DFT results

Sn2Si2SSe7 (P1) by PET-MAD-S 1.6 (machine-learned potential) -> bulk modulus B0 21 GPa
Hf2GeSiO8 (I-4) by r2SCAN+rVV10 -> effective mass of electrons 1.48 m_e
Ca2SeS (P4/mmm) by r²SCAN -> bulk modulus B0 55 GPa
intermetallic Mo2CuAl5 (P4/mmm), neutral V_Al center (next to 6 Al, 2 Cu and 4 Mo), 32-atom cell, chemical potentials of the pure elements by PET-MAD-S 1.6 (machine-learned potential) -> energy of formation 2.46 eV
Sb2SeTe2 (R3m), freestanding sheet, 1-layer-thick film by r²SCAN (remark: doubtful) -> EA 4.58 eV
TiHfGe2Si2 (F222) by GGA-PBE -> electronic density of states near the Fermi level (within about 0.4 eV) 0.355 states/eV per atom
SnGeO4 (P21/c), (001)-oriented surface, film thickness 9.9 Å by SevenNet-l3i5 (machine-learned potential) -> surface energy γ 1.11 J/m2
bulk Janus 3R-MoSSe, freestanding sheet, 1-layer-thick film by rVV10 (remark: doubtful) -> valence band maximum below the vacuum level 5.46 eV
Ba2SeS3 (P1) by GGA-PBE -> polycrystalline longitudinal elastic wave velocity vl 3.573 km s⁻¹, vt (polycrystal) 1.814 km s⁻¹, Debye characteristic temperature from elastic data 192.8 K
magnesium zinc tin oxide (MgZnSn2O6) (R3), neutral V_Zn center, 40-atom cell, chemical potentials of the pure elements by LDA -> energy of formation 6.82 eV
cadmium aluminum sulfide (CdAl2S4) (I-4), Mg_Al center (site 1 of 2), site fraction 1/10 by LDA (remark: doubtful) -> total magnetization of the cell 0.329 Bohr magnetons, maximum local spin moment 0.026 Bohr magnetons
lanthanum cobalt boride (LaCo2B2) (I4/mmm), neutral V_B center, 25-atom simulation cell by GGA-PBEsol -> electronic density of states near the Fermi level (within about 0.4 eV) 0.584 states/eV per atom
ferroelectric LiNbO3, neutral V_Nb center, 40-atom cell, chemical potentials of the pure elements by rSCAN (remark: doubtful: it includes the strain energy of another functional's geometry) -> energy of formation 17.98 eV
InGaSe2 (P-3m1), Pb substituting for In, 1 in 8 by r2SCAN+D3(BJ) (remark: doubtful: the moment doesn't fit the electron count, so bands are partly filled on this k-mesh) -> calculated ε(lowest unoccupied) − ε(highest occupied) 0.000 eV
WPt3 (I4/mmm), (100) surface, 3.9 Å film by r²SCAN -> electron work function 5.58 eV
Cs4HFI2 (Cmmm) by PW91 (remark: doubtful: it includes the strain energy of another functional's geometry) -> heat of formation -1.50 eV/atom
SiCO4 (C2221), (110)-oriented surface, film thickness 4.4 Å by PBE0@PBE -> EA 1.29 eV
hexagonal ReB2 (P63/mmc) by r²SCAN -> electronic density of states near the Fermi level (within about 0.4 eV) 0.200 states/eV per atom
B2NP (P3m1) by HSE03 -> calculated energy band gap 0.68 eV
intermetallic PtHg2GaPb2 (R-3m), neutral V_Pt center, 24-atom cell, chemical potentials of the pure elements by GGA-PBE -> energy of formation 0.89 eV
Cd5HgSTe5 (P1) by GGA-PBEsol -> calculated energy band gap 0.20 eV
Sn4S5Se2Te (Cm) by PBE0@PBE -> calculated largest gap near EF 1.389 eV, calculated ε(lowest unoccupied) − ε(highest occupied) 1.389 eV
iron silicide (FeSi) (P63/mmc) by GGA-PBE (remark: doubtful) -> total magnetic moment per atom 0.41 μ_B/atom; vs observed: FeSi (phase not stated): saturation moment per atom = 0.1 μB (5 K, disordered alloy, per Fe atom, magnetisation measurements)
indium gallium nitride (InGaN2) (P3m1), O_N center (next to 1 Ga and 3 In), +1% biaxial strain in the (0001) plane (indexed on the ordered cell), 1 in 18 by GGA-PBEsol -> substitution energy -2.11 eV